Relaxed structures from a DFT study of these cases:
- N on O's site with added H near the interface of amorphous HfO2 on amorphous In3GaZn2O8
- N on O's site near the interface of amorphous HfO2 on amorphous In3GaZn2O8

They can include metastable forms and reference structures, such as a clean host or a free molecule. Learned potentials proposed many of the starting structures, and made any amorphous part.

A periodic cell (Ga10HHf40In30NO159Zn20, charge +5, net moment 1 μB), relaxed in r2SCAN:
261
Lattice="11 0 0 0 11 0 0 0 26.6804" pbc="T T T"
In 1.732 9.241 0.262
O 4.378 5.729 0.36
O 5.087 10.99 0.506
Ga 0.835 4.073 0.729
O 3.474 8.247 0.752
In 9.633 1.821 0.923
O 10.513 5.383 0.916
Zn 5.056 1.857 1.047
O 0.423 7.768 1.142
O 6.994 5.291 1.43
Zn 6.916 7.382 1.413
O 7.425 9.639 1.48
O 8.863 7.33 1.618
In 9.619 9.388 1.775
O 0.576 2.604 1.899
In 4.871 9.492 1.948
O 0.703 10.199 1.909
In 1.878 0.94 1.952
O 1.947 5.035 1.98
In 3.653 6.505 2.122
Zn 7.212 0.424 2.203
In 8.874 5.242 2.311
O 9.235 0.403 2.445
O 3.562 2.145 2.382
Zn 5.866 4.115 2.408
Ga 0.731 6.428 2.409
O 6.382 2.266 2.494
O 9.135 3.19 2.767
O 5.401 7.598 2.763
O 3.137 10.402 2.933
Zn 2.997 3.771 3.233
O 2.107 7.275 3.374
O 4.577 5.005 3.513
O 5.792 10.702 3.527
O 10.514 5.853 3.671
In 1.563 9.22 3.679
Zn 4.265 0.874 3.772
Zn 7.715 2.422 3.897
In 10.976 3.402 3.926
O 10.288 9.083 3.897
O 0.686 1.301 4.231
O 7.907 5.619 4.244
In 9.971 0.131 4.444
In 5.822 6.562 4.607
In 9.258 7.373 4.613
O 1.848 3.859 4.785
O 8.027 0.679 4.876
O 7.308 8.062 4.955
In 6.633 9.923 5.267
O 3.539 1.357 5.455
O 7.056 3.111 5.633
O 9.79 3.638 5.666
O 3.944 6.957 5.702
Ga 8.104 4.644 5.83
O 1.88 9.338 5.763
In 2.68 5.314 5.992
In 1.576 1.212 6.137
O 6.35 5.504 6.378
O 4.787 9.709 6.439
O 10.69 0.08 6.494
O 9.963 7.865 6.528
Ga 3.371 8.496 6.513
Zn 5.461 3.603 6.749
In 7.681 1.414 6.812
Ga 4.292 0.442 6.858
Zn 0.293 9.204 6.891
O 1.058 5.625 7.24
O 7.46 10.351 7.152
O 5.627 1.568 7.35
O 3.792 4.267 7.391
In 10.756 4.045 7.493
O 8.817 5.256 7.539
O 2.779 0.392 7.901
O 0.853 2.282 7.902
Ga 9.253 7.037 7.942
Zn 6.238 6.373 7.989
O 8.917 2.204 8.24
O 2.867 8.098 8.276
In 10.41 0.666 8.508
Zn 1.516 6.711 8.747
O 7.637 7.552 8.728
O 6.191 3.813 8.794
O 0.483 9.77 8.859
In 7.077 9.586 9.002
Zn 5.687 1.92 9.279
Zn 2.215 1.964 9.293
In 8.144 3.954 9.3
O 10.596 7.178 9.302
In 4.223 4.55 9.434
In 2.541 9.913 9.444
O 10.229 4.477 9.624
O 9.04 10.185 9.578
O 5.392 6.4 9.707
O 3.989 2.527 9.881
O 6.543 0.405 10.014
O 2.636 5.788 10.145
Ga 10.363 8.975 10.194
O 4.521 9.513 10.213
O 10.481 1.196 10.566
In 3.861 7.52 10.622
O 2.356 0.522 10.748
Ga 9.885 6.068 10.777
In 8.421 0.711 10.938
O 8.082 5.362 11.049
O 2.031 8.411 11.029
O 8.229 2.762 11.05
In 6.986 7.102 11.131
O 1.636 3.037 11.151
In 10.577 3.181 11.22
O 9.204 7.762 11.243
O 6.902 9.151 11.245
Ga 5.533 10.444 11.476
Zn 0.804 0.416 11.879
In 3.549 1.997 11.919
In 2.046 4.888 12.011
O 10.798 9.701 11.974
O 4.024 4.146 12.087
O 10.881 5.323 12.147
O 5.484 1.147 12.357
O 5.106 6.941 12.401
Zn 7.612 3.848 12.473
In 1.261 8.394 12.92
O 8.14 10.888 12.914
In 9.069 8.817 13.043
N 9.901 2.5 13.171
Ga 4.897 5.264 13.212
H 8.811 0.401 13.412
O 2.414 0.968 13.446
O 10.487 1.261 13.421
O 2.15 6.466 13.462
O 5.157 10.008 13.518
O 8.754 2.666 13.757
O 6.425 4.418 13.761
O 7.551 7.65 13.775
O 10.585 7.618 13.934
Zn 5.718 8.188 13.878
O 1.171 3.873 13.972
Hf 6.294 0.579 14.302
Hf 0.176 5.681 14.302
Zn 3.34 10.46 14.337
O 2.352 8.782 14.658
Hf 1.177 2.03 14.75
O 4.218 5.33 14.955
O 5.086 2.012 15.057
O 9.436 5.269 15.191
O 8.045 0.326 15.41
Zn 7.955 6.645 15.359
Hf 3.091 7.005 15.403
O 0.643 10.813 15.381
O 4.881 8.021 15.616
Zn 9.909 0.398 15.656
Hf 5.702 3.968 15.756
O 10.528 2.29 15.875
O 1.313 6.061 15.96
O 2.457 2.396 16.213
O 5.783 10.848 16.174
O 7.372 2.778 16.312
O 3.138 10.747 16.287
O 6.743 5.517 16.415
Hf 9.203 3.695 16.479
Hf 1.483 9.704 16.793
Hf 4.288 1.27 16.894
O 7.663 7.969 16.917
Hf 5.799 8.95 17.177
O 4.619 3.45 17.341
O 2.57 7.856 17.325
Hf 7.663 0.921 17.355
O 10.793 8.213 17.376
O 0.117 4.256 17.556
O 9.489 10.735 17.591
Hf 1.956 3.349 17.914
Hf 0.839 6.529 17.933
O 8.684 4.778 18.068
O 9.126 2.135 18.224
O 5.878 1.303 18.335
Hf 9.032 8.797 18.296
Hf 7.061 6.054 18.364
O 5.356 7.426 18.431
O 4.504 9.906 18.52
O 7.22 10.059 18.47
O 1.278 10.71 18.489
O 3.3 1.911 18.688
O 2.243 5.147 18.805
O 0.793 2.194 19.065
Hf 10.44 0.599 19.265
O 5.992 4.827 19.344
Hf 10.049 3.744 19.438
Hf 5.198 3.045 19.49
O 8.359 7.238 19.46
Hf 3.692 8.162 19.482
O 10.696 5.894 19.558
O 1.531 7.677 19.708
O 10.033 9.513 19.925
Hf 2.485 0.692 20.139
Hf 5.88 10.727 20.054
O 6.794 2.439 20.496
O 8.646 4.554 20.64
O 4.489 1.042 20.736
O 9.786 1.988 20.684
O 3.64 6.581 20.732
O 2.689 9.717 20.741
Hf 1.547 5.744 20.77
O 5.065 9.048 20.923
O 0.596 0.208 21.003
O 0.455 3.999 21.053
O 4.261 3.713 21.168
Hf 9.289 6.367 21.172
Hf 0.682 9.085 21.215
O 7.346 10.651 21.348
O 2.263 1.944 21.732
O 0.125 6.99 21.886
Hf 7.51 3.473 21.982
Hf 0.261 2.138 22.126
O 8.019 7.623 22.087
Hf 4.428 5.498 22.3
O 6.433 5.191 22.397
O 2.267 5.623 22.621
Hf 3.886 9.134 22.645
Hf 4.139 2.157 22.68
Hf 8.19 9.536 22.674
O 1.946 8.574 22.83
O 10.212 9.408 22.768
O 8.889 5.363 23.046
O 4.19 0.032 23.119
O 6.202 2.356 23.227
O 8.936 2.604 23.248
O 4.803 7.379 23.302
O 0.586 0.672 23.718
O 4.051 4.04 23.663
O 0.457 3.259 23.821
Hf 7.277 6.584 23.819
Hf 1.362 6.885 23.895
O 7.277 8.639 24.275
O 8.618 10.917 24.252
Hf 9.736 4.207 24.543
O 3.209 1.823 24.563
Hf 7.524 1.699 24.668
Hf 10.504 10.244 24.697
O 6.135 0.185 24.909
O 10.939 5.904 24.922
O 3.73 9.19 24.872
O 5.764 5.795 24.999
O 2.806 6.305 25.11
Hf 4.13 0.114 25.268
Hf 1.182 1.887 25.267
O 0.583 8.496 25.251
O 8.046 3.506 25.459
O 8.424 6.24 25.49
Hf 3.862 4.311 25.633
Hf 4.501 7.375 25.615
Hf 7.279 9.889 26.079
O 10.852 0.551 26.2
O 10.6 3.118 26.187
O 9.288 9.136 26.221
O 5.31 3.142 26.349
O 2.178 3.484 26.297
Zn 6.77 4.673 26.298
Hf 10.038 7.106 26.368
O 2.39 0.298 26.514
O 7.919 0.961 26.643
O 6.042 8.292 26.573

A periodic cell (Ga10HHf40In30NO159Zn20, charge +6), relaxed in r2SCAN:
261
Lattice="11 0 0 0 11 0 0 0 26.6804" pbc="T T T"
In 1.717 9.231 0.277
O 4.357 5.787 0.372
O 5.087 10.922 0.487
Ga 0.806 4.064 0.731
O 3.466 8.258 0.764
In 9.605 1.812 0.929
O 10.47 5.361 0.919
Zn 4.999 1.744 1.057
O 0.429 7.73 1.138
O 6.99 5.324 1.414
Zn 6.905 7.389 1.431
O 7.399 9.638 1.491
O 8.861 7.333 1.649
In 9.595 9.38 1.782
O 0.539 2.595 1.9
O 0.671 10.167 1.914
In 1.822 0.919 1.987
O 1.921 5.021 1.979
In 4.836 9.477 1.982
Zn 5.715 4.06 2.082
In 3.619 6.51 2.143
Zn 7.191 0.402 2.26
In 8.838 5.218 2.321
O 9.216 0.389 2.446
O 3.511 2.107 2.389
Ga 0.704 6.404 2.42
O 6.332 2.214 2.483
O 9.092 3.166 2.771
O 5.381 7.59 2.779
O 3.098 10.381 2.952
Zn 2.983 3.757 3.225
O 4.578 4.961 3.422
O 2.072 7.252 3.402
O 5.748 10.666 3.559
O 10.491 5.817 3.68
In 1.525 9.198 3.695
Zn 4.238 0.866 3.775
Zn 7.626 2.443 3.877
In 10.935 3.386 3.92
O 10.258 9.07 3.916
O 0.649 1.269 4.221
O 7.895 5.591 4.26
In 9.923 0.119 4.45
In 5.803 6.478 4.569
In 9.228 7.35 4.607
O 1.816 3.815 4.777
O 7.971 0.647 4.859
O 7.27 8.004 4.995
In 6.602 9.869 5.278
O 3.497 1.328 5.459
O 7.021 3.079 5.64
O 9.751 3.587 5.671
O 3.916 6.899 5.711
Ga 8.072 4.61 5.834
O 1.849 9.311 5.783
In 2.632 5.274 5.98
In 1.529 1.193 6.126
O 6.298 5.45 6.371
O 10.64 0.074 6.511
O 9.943 7.827 6.527
Ga 3.336 8.444 6.508
O 4.759 9.652 6.461
Zn 5.418 3.559 6.723
Ga 4.254 0.389 6.835
In 7.664 1.388 6.789
Zn 0.238 9.197 6.879
O 1.018 5.58 7.243
O 7.448 10.328 7.16
O 5.598 1.505 7.337
O 3.731 4.178 7.366
In 10.706 4.013 7.489
O 8.773 5.215 7.544
O 2.745 0.366 7.892
O 0.802 2.251 7.91
Zn 6.209 6.388 7.943
Ga 9.215 6.998 7.928
O 8.871 2.172 8.253
O 2.822 8.065 8.282
In 10.355 0.65 8.545
Zn 1.457 6.692 8.726
O 7.61 7.525 8.716
O 6.15 3.753 8.797
O 0.418 9.753 8.874
In 7.065 9.578 8.998
Zn 2.239 1.941 9.193
Zn 5.632 1.857 9.237
In 8.095 3.881 9.312
O 10.548 7.151 9.304
In 4.19 4.534 9.377
In 2.473 9.885 9.424
O 10.157 4.451 9.629
O 8.998 10.192 9.628
O 5.338 6.375 9.664
O 3.963 2.519 9.898
O 6.477 0.395 10.119
O 2.6 5.763 10.115
Ga 10.309 8.946 10.213
O 4.416 9.502 10.226
O 10.418 1.193 10.638
In 3.796 7.502 10.585
O 2.3 0.533 10.694
Ga 9.842 6.069 10.775
O 8.044 5.336 11.037
O 1.944 8.375 11.036
In 8.396 0.616 11.097
O 8.113 2.707 11.139
O 1.586 3.078 11.12
In 6.918 7.042 11.094
O 6.821 9.053 11.125
In 10.55 3.18 11.214
O 9.168 7.753 11.272
Ga 5.503 10.34 11.47
Zn 0.793 0.343 11.841
H 5.95 1.876 11.845
In 3.345 2.039 11.893
In 1.995 4.927 11.978
O 10.728 9.717 11.998
O 10.81 5.277 12.144
O 3.94 4.116 12.152
O 5.395 1.271 12.361
O 5.035 6.901 12.38
Zn 7.594 3.981 12.454
In 1.172 8.371 12.933
O 7.86 10.798 12.945
In 8.951 8.884 13.06
N 9.762 2.356 13.165
Ga 4.839 5.244 13.246
O 2.3 0.939 13.407
O 5.07 10.04 13.376
O 10.322 1.261 13.467
O 2.079 6.426 13.471
O 8.757 2.675 13.796
O 6.393 4.409 13.767
O 7.466 7.636 13.761
Zn 5.636 8.189 13.831
O 10.488 7.598 13.923
O 0.974 3.773 13.973
Hf 6.368 0.465 14.35
Hf 0.127 5.671 14.311
Zn 3.292 10.438 14.316
O 2.316 8.76 14.638
Hf 1.18 1.976 14.849
O 4.192 5.306 14.992
O 5.183 1.978 15.089
O 9.385 5.23 15.18
Zn 7.913 6.643 15.343
Hf 3.06 6.991 15.408
O 0.601 10.804 15.364
O 8.001 0.306 15.543
Zn 9.854 0.322 15.633
O 4.852 8.004 15.587
Hf 5.717 3.947 15.787
O 10.476 2.236 15.865
O 1.269 6.052 15.96
O 5.673 10.706 16.08
O 2.483 2.449 16.21
O 3.06 10.797 16.243
O 7.416 2.804 16.38
O 6.743 5.509 16.434
Hf 9.242 3.717 16.546
Hf 1.455 9.689 16.803
Hf 4.308 1.231 16.88
O 7.677 7.952 16.92
Hf 5.808 8.907 17.166
O 2.552 7.855 17.304
O 4.619 3.427 17.356
O 10.795 8.216 17.386
Hf 7.724 0.976 17.454
O 0.152 4.218 17.573
O 9.521 10.743 17.639
Hf 2.015 3.351 17.955
Hf 0.839 6.526 17.95
O 8.726 4.807 18.105
O 5.887 1.269 18.311
O 9.181 2.155 18.274
Hf 9.031 8.8 18.317
Hf 7.072 6.045 18.381
O 5.348 7.391 18.423
O 4.505 9.882 18.496
O 7.223 10.048 18.453
O 1.301 10.689 18.498
O 3.327 1.868 18.677
O 2.268 5.16 18.809
O 0.847 2.179 19.093
Hf 10.487 0.586 19.298
O 6.017 4.796 19.345
Hf 5.22 3.016 19.506
Hf 10.102 3.738 19.485
O 8.367 7.238 19.475
Hf 3.706 8.142 19.491
O 10.72 5.884 19.575
O 1.549 7.67 19.709
O 10.052 9.497 19.944
Hf 5.888 10.688 20.05
Hf 2.518 0.675 20.154
O 6.839 2.42 20.47
O 4.523 1.028 20.735
O 9.833 1.976 20.71
O 8.68 4.541 20.661
O 2.714 9.699 20.749
Hf 1.573 5.746 20.791
O 3.652 6.569 20.757
O 5.082 9.019 20.912
O 0.632 0.187 21.025
O 0.503 3.989 21.068
O 4.295 3.694 21.188
Hf 9.301 6.362 21.192
Hf 0.701 9.072 21.231
O 7.366 10.633 21.327
O 2.296 1.928 21.746
O 0.142 6.974 21.898
Hf 7.52 3.464 21.98
O 8.019 7.615 22.086
Hf 0.298 2.123 22.154
Hf 4.439 5.479 22.337
O 6.444 5.18 22.397
O 2.279 5.602 22.643
Hf 3.898 9.108 22.647
Hf 4.161 2.142 22.707
Hf 8.211 9.528 22.665
O 1.962 8.546 22.834
O 10.232 9.39 22.776
O 4.188 0.011 23.118
O 8.892 5.371 23.059
O 6.223 2.335 23.216
O 8.959 2.602 23.234
O 4.84 7.37 23.3
O 0.61 0.659 23.738
O 4.083 4.014 23.704
O 0.475 3.249 23.836
Hf 7.262 6.593 23.815
Hf 1.361 6.868 23.913
O 8.639 10.908 24.231
O 7.284 8.65 24.264
Hf 9.743 4.191 24.54
Hf 7.56 1.667 24.645
O 3.242 1.812 24.6
Hf 10.512 10.23 24.711
O 6.13 0.197 24.91
O 10.93 5.894 24.935
O 3.713 9.161 24.861
O 5.746 5.783 24.998
O 2.812 6.28 25.114
Hf 4.12 0.077 25.265
Hf 1.192 1.871 25.296
O 0.582 8.483 25.258
O 8.028 3.489 25.432
O 8.4 6.237 25.5
Hf 4.502 7.378 25.637
Hf 3.848 4.342 25.673
Hf 7.266 9.889 26.088
O 10.853 0.536 26.213
O 10.582 3.096 26.185
O 9.279 9.129 26.228
O 2.159 3.494 26.297
Zn 6.851 4.746 26.265
Hf 10.025 7.094 26.383
O 2.388 0.284 26.525
O 7.926 0.947 26.614
O 6.059 8.271 26.558
O 5.253 3.297 26.661

A periodic cell (Ga10HHf40In30NO159Zn20, charge +5, net moment 1 μB), relaxed in r2SCAN:
261
Lattice="11 0 0 0 11 0 0 0 26.6804" pbc="T T T"
In 1.717 9.237 0.274
O 4.359 5.799 0.365
O 5.085 10.931 0.488
Ga 0.808 4.067 0.731
O 3.47 8.269 0.759
In 9.607 1.815 0.928
O 10.471 5.365 0.912
Zn 5.006 1.75 1.071
O 0.425 7.738 1.13
O 7 5.328 1.406
Zn 6.904 7.394 1.436
O 7.4 9.649 1.492
O 8.86 7.338 1.643
In 9.601 9.382 1.781
O 0.549 2.597 1.902
O 0.678 10.174 1.912
In 1.833 0.925 1.988
O 1.927 5.034 1.966
In 4.839 9.487 1.986
Zn 5.727 4.067 2.083
In 3.624 6.519 2.14
Zn 7.197 0.401 2.292
In 8.844 5.221 2.325
O 9.224 0.39 2.444
O 3.523 2.11 2.412
Ga 0.708 6.412 2.414
O 6.358 2.223 2.47
O 9.107 3.169 2.767
O 5.38 7.598 2.78
O 3.1 10.388 2.959
Zn 2.997 3.774 3.23
O 4.592 4.973 3.41
O 2.072 7.271 3.384
O 5.744 10.673 3.571
O 10.493 5.828 3.67
In 1.524 9.209 3.704
Zn 4.225 0.861 3.811
Zn 7.635 2.466 3.881
In 10.949 3.381 3.935
O 10.262 9.077 3.915
O 0.664 1.262 4.239
O 7.896 5.589 4.264
In 9.921 0.127 4.452
In 5.794 6.491 4.587
In 9.227 7.351 4.6
O 7.97 0.66 4.849
O 1.824 3.861 4.76
O 7.274 8.021 4.949
In 6.604 9.874 5.296
O 3.503 1.311 5.503
O 7.006 3.084 5.636
O 9.747 3.58 5.664
O 3.881 6.909 5.708
Ga 8.065 4.611 5.847
O 1.855 9.347 5.795
In 2.611 5.272 6.035
In 1.535 1.108 6.154
O 6.302 5.472 6.376
O 10.62 0.053 6.512
O 9.974 7.786 6.51
Ga 3.34 8.456 6.534
O 4.771 9.659 6.485
Zn 5.415 3.569 6.744
In 7.654 1.392 6.787
Ga 4.273 0.395 6.897
Zn 0.231 9.18 6.884
O 7.485 10.325 7.158
O 0.995 5.541 7.305
O 5.613 1.518 7.378
O 3.727 4.185 7.4
In 10.672 3.962 7.519
O 8.779 5.176 7.56
O 2.754 0.343 7.935
O 0.803 2.218 7.904
Ga 9.246 6.955 7.915
Zn 6.249 6.295 8.025
O 8.869 2.196 8.233
O 2.827 8.077 8.303
In 10.327 0.643 8.547
O 6.154 3.812 8.736
O 7.65 7.491 8.674
Zn 1.47 6.685 8.768
O 0.392 9.738 8.858
In 7.128 9.514 8.995
Zn 2.235 1.947 9.21
Zn 5.721 1.872 9.301
O 10.547 7.123 9.312
In 8.07 3.842 9.389
In 4.207 4.507 9.427
In 2.416 9.89 9.487
O 10.12 4.401 9.687
O 5.377 6.349 9.749
O 9.007 10.192 9.674
O 3.998 2.47 9.899
O 6.457 0.28 10.061
O 2.639 5.763 10.125
Ga 10.31 8.919 10.218
O 4.274 9.539 10.411
O 10.325 1.303 10.577
In 3.813 7.511 10.597
O 2.164 0.561 10.727
Ga 9.831 6.055 10.786
O 1.86 8.288 10.99
In 8.359 0.67 11.102
O 7.53 2.595 11.063
O 1.669 3.132 11.077
O 8.075 5.262 11.139
O 6.742 8.956 11.077
In 10.668 3.232 11.309
In 6.923 6.965 11.269
O 9.148 7.734 11.274
Ga 5.536 10.325 11.491
H 6.028 1.852 11.813
Zn 0.641 0.413 11.859
In 3.378 2.011 11.89
In 2.058 4.963 12.008
O 10.717 9.704 11.98
O 3.987 4.113 12.145
O 10.876 5.342 12.136
O 5.437 1.255 12.332
O 4.986 6.911 12.44
Zn 7.562 3.838 12.523
In 1.189 8.402 12.922
O 7.831 10.741 12.902
N 9.667 2.306 12.985
In 8.958 8.886 13.051
Ga 4.831 5.245 13.278
O 10.475 1.277 13.414
O 5.113 10.059 13.431
O 2.407 0.988 13.46
O 2.104 6.47 13.487
O 7.457 7.587 13.691
O 8.664 2.604 13.754
O 6.397 4.47 13.813
Zn 5.639 8.209 13.849
O 1.042 3.839 13.914
O 10.5 7.63 13.929
Hf 6.402 0.505 14.327
Hf 0.131 5.703 14.3
Zn 3.316 10.467 14.338
O 2.319 8.789 14.641
Hf 1.169 2.034 14.777
O 4.17 5.306 15.022
O 5.164 1.992 15.072
O 9.394 5.253 15.169
Zn 7.893 6.627 15.312
Hf 3.063 7.01 15.41
O 0.635 10.847 15.376
O 8.046 0.254 15.498
Zn 9.876 0.407 15.456
O 4.86 8.023 15.598
Hf 5.71 3.942 15.784
O 10.496 2.285 15.854
O 1.273 6.064 15.953
O 5.75 10.768 16.12
O 2.474 2.428 16.201
O 7.404 2.769 16.343
O 3.112 10.756 16.285
O 6.751 5.498 16.434
Hf 9.218 3.707 16.497
Hf 1.453 9.709 16.791
Hf 4.316 1.242 16.874
O 7.677 7.957 16.893
Hf 5.815 8.923 17.167
O 2.559 7.855 17.311
Hf 7.727 0.928 17.407
O 4.615 3.431 17.364
O 10.805 8.211 17.374
O 0.149 4.235 17.561
O 9.527 10.732 17.618
Hf 2.005 3.343 17.928
Hf 0.844 6.52 17.939
O 8.717 4.785 18.086
O 9.166 2.14 18.248
O 5.899 1.274 18.32
Hf 9.044 8.8 18.29
Hf 7.076 6.039 18.374
O 5.36 7.398 18.422
O 4.521 9.882 18.511
O 7.233 10.042 18.459
O 1.301 10.692 18.5
O 3.323 1.872 18.678
O 2.267 5.153 18.804
O 0.834 2.183 19.074
Hf 10.478 0.586 19.27
O 6.018 4.797 19.346
Hf 5.216 3.016 19.499
Hf 10.088 3.732 19.45
O 8.373 7.234 19.457
Hf 3.709 8.144 19.482
O 10.717 5.884 19.566
O 1.55 7.666 19.709
O 10.053 9.488 19.933
Hf 5.893 10.703 20.045
Hf 2.511 0.678 20.146
O 6.827 2.423 20.483
O 8.676 4.541 20.648
O 4.517 1.032 20.736
O 9.822 1.975 20.69
O 2.713 9.702 20.743
Hf 1.569 5.739 20.777
O 3.656 6.571 20.751
O 5.084 9.028 20.915
O 0.623 0.191 21.014
O 0.49 3.987 21.056
O 4.289 3.698 21.186
Hf 9.303 6.36 21.172
Hf 0.699 9.073 21.215
O 7.366 10.639 21.33
O 2.289 1.931 21.742
O 0.14 6.972 21.892
Hf 7.521 3.47 21.974
Hf 0.286 2.126 22.135
O 8.021 7.613 22.076
Hf 4.435 5.482 22.329
O 6.441 5.184 22.393
O 2.276 5.602 22.633
Hf 3.898 9.116 22.638
Hf 4.157 2.146 22.699
Hf 8.213 9.524 22.657
O 1.962 8.549 22.826
O 10.234 9.389 22.769
O 8.891 5.367 23.05
O 4.189 0.017 23.117
O 6.221 2.341 23.218
O 8.962 2.599 23.225
O 4.835 7.374 23.297
O 0.607 0.661 23.73
O 4.081 4.019 23.703
O 0.47 3.25 23.827
Hf 7.265 6.593 23.806
Hf 1.361 6.872 23.899
O 8.639 10.907 24.222
O 7.286 8.649 24.259
Hf 9.745 4.194 24.532
Hf 7.563 1.668 24.636
O 3.238 1.814 24.594
Hf 10.513 10.232 24.701
O 6.132 0.198 24.909
O 10.931 5.898 24.926
O 3.714 9.169 24.859
O 5.75 5.789 24.993
O 2.813 6.288 25.105
Hf 4.121 0.084 25.264
Hf 1.189 1.875 25.286
O 0.583 8.486 25.252
O 8.027 3.492 25.42
O 8.403 6.238 25.49
Hf 4.505 7.386 25.63
Hf 3.848 4.35 25.671
Hf 7.27 9.895 26.088
O 10.855 0.538 26.205
O 10.583 3.1 26.183
O 9.28 9.132 26.225
O 2.159 3.5 26.29
Zn 6.853 4.749 26.259
Hf 10.025 7.096 26.377
O 2.39 0.292 26.525
O 7.935 0.95 26.601
O 6.063 8.276 26.557
O 5.248 3.302 26.663
